amorphous InGaZnO4, H on metal at an O vacancy holding two H (charge +2) by r²SCAN (remark: such values missed their lab check, which had only other elements; a learned potential made the glass; some sites aren't minima in HSE06; some sites include a lasting rearrangement of the glass) -> mean magnitude of the ²H quadrupolar coupling constant C_Q over 15 sites 0.053 MHz, magnitude of the ²H NQCC C_Q, lowest of 15 sites 0.025 MHz, upper end of the range of ²H C_Q magnitudes at 15 sites 0.073 MHz, standard deviation (1σ) of the magnitude of the ²H quadrupolar coupling constant C_Q over 15 sites 0.012 MHz, size of the quadrupole coupling C_Q of ²H (mean over the 4 sites where it's bonded to 2 In) 0.047 MHz, size of the quadrupole coupling C_Q of ²H (mean over the 4 sites where it's bonded to 1 In and 1 Ga) 0.056 MHz